DFT results

crystal	space group	case	functional	remark	result
C	Fd-3m	B on C's site next to Be on C's site, in its lowest form at each charge	DD-r2SCAN	-	algebraically smallest eigenvalue of P_ij, the elastic dipole tensor, in the -1 charge state with E_F at the valence-band edge (positive if the crystal expands) 5.4 eV; intermediate principal component of the defect elastic dipole in charge state -1, Fermi energy at the valence-band maximum, positive for a defect that expands the host 23.1 eV; largest principal value of the elastic dipole tensor in charge state -1 with the Fermi level at the VBM (positive for lattice expansion) 23.1 eV
germanium	-	antimony-nitrogen pair (SbGe–NGe), energetically preferred configuration in each charge state	HSE06	-	minimum principal component of the elastic dipole tensor for q = 0 (positive = expansive) -11.8 eV; median of the three elastic dipole tensor eigenvalues for the defect with charge 0 (positive when the crystal tends to expand) -11.8 eV; largest principal value of the elastic dipole tensor in charge state 0 (positive for lattice expansion) 7.7 eV
monoclinic hafnia	P2₁/c	silicon-calcium pair (SiHf–CaHf), energetically preferred configuration in each charge state	r²SCAN	not checked against measurements	algebraically smallest eigenvalue of P_ij, the elastic dipole tensor, in the -2 charge state with E_F at the valence-band edge (positive if the crystal expands) -5.6 eV; intermediate principal component of the defect elastic dipole in charge state -2, Fermi energy at the valence-band maximum, positive for a defect that expands the host 12.9 eV; largest principal value of the elastic dipole tensor in charge state -2 with the Fermi level at the VBM (positive for lattice expansion) 20.9 eV
rutile stannic oxide	P4₂/mnm	rhodium incorporated on the tin sublattice (RhSn), energetically preferred configuration in each charge state	DD-r2SCAN	the supercell may bias an open shell's anisotropy; not checked against measurements	algebraically smallest eigenvalue of P_ij, the elastic dipole tensor, in the +1 charge state with E_F at the valence-band edge (positive if the crystal expands) -10.4 eV; intermediate principal component of the defect elastic dipole in charge state +1, Fermi energy at the valence-band maximum, positive for a defect that expands the host -7.3 eV; largest principal value of the elastic dipole tensor in charge state +1 with the Fermi level at the VBM (positive for lattice expansion) -6.4 eV
gallium(III) arsenide	-	molybdenum incorporated on the gallium sublattice (MoGa), energetically preferred configuration in each charge state	HSE06	the spin is unsure	minimum principal component of the elastic dipole tensor for q = 0 (positive = expansive) 0.8 eV; median of the three elastic dipole tensor eigenvalues for the defect with charge 0 (positive when the crystal tends to expand) 0.8 eV; largest principal value of the elastic dipole tensor in charge state 0 (positive for lattice expansion) 1.9 eV
wurtzite GaN	P63mc	Cd on Ga's site next to Mg on Ga's site, in its lowest form at each charge	HSE06	not checked against measurements	algebraically smallest eigenvalue of P_ij, the elastic dipole tensor, in the -1 charge state with E_F at the valence-band edge (positive if the crystal expands) 11.1 eV; intermediate principal component of the defect elastic dipole in charge state -1, Fermi energy at the valence-band maximum, positive for a defect that expands the host 16.1 eV; largest principal value of the elastic dipole tensor in charge state -1 with the Fermi level at the VBM (positive for lattice expansion) 16.7 eV
beta-silicon nitride	-	hafnium-carbon pair (HfSi–CSi), energetically preferred configuration in each charge state	r²SCAN	not checked against measurements	minimum principal component of the elastic dipole tensor for q = 0 (positive = expansive) -1.8 eV; median of the three elastic dipole tensor eigenvalues for the defect with charge 0 (positive when the crystal tends to expand) 0.4 eV; largest principal value of the elastic dipole tensor in charge state 0 (positive for lattice expansion) 24.3 eV
monoclinic zirconium dioxide	-	hydrogen-tantalum pair (Hᵢ–Ta_Zr), energetically preferred configuration in each charge state	DD-r2SCAN	the supercell may bias an open shell's anisotropy; not checked against measurements	algebraically smallest eigenvalue of P_ij, the elastic dipole tensor, in the -1 charge state with E_F at the valence-band edge (positive if the crystal expands) -4.7 eV; intermediate principal component of the defect elastic dipole in charge state -1, Fermi energy at the valence-band maximum, positive for a defect that expands the host 0.9 eV; largest principal value of the elastic dipole tensor in charge state -1 with the Fermi level at the VBM (positive for lattice expansion) 4.9 eV